baddeleyite-type hafnium(IV) oxide, point defect $\mathrm{Os_{Hf}}$, charge -3, spin 1/2, about C1 symmetry, nucleus: O with 1 Os at 2.01 Å and 3 Hf at 2.07 to 2.22 Å, 2.01 Å from the atom with the most spin / DD-PBE0 on HSE06 geometries (remark: this charge is never the stable one) / ¹⁷O isotropic hyperfine coupling constant 0.30 MHz / ¹⁷O anisotropic hfi parameter (A∥ − a)/2 -7.39 MHz / spin-up minus spin-down electron count in the atom's Voronoi cell 0.059 electrons